{"compound": "initially bare β-Si3N4(10-10), then modified (added HF: 0.8 per nm²)", "system": "recoil ejection of SiF from the surface, kick along the outward normal to the group SiF as a whole, which has 3 Si-N bonds to the surface and whose Si lies 1.58 Å below the highest atom, 1.32 nm² cell at 0 K", "method": "r2SCAN", "mean Si–N anchoring bond length, pre-kick [angstrom]": 1.72, "initial Si-F bond length within the group [angstrom]": 1.59, "initial net Bader charge of the group [e]": 2.29, "QTAIM charge of the kicked Si atom prior to the kick [e]": 3.14, "average net atomic charge (Bader) per N atom bonded to it before the recoil is applied [e]": -2.30}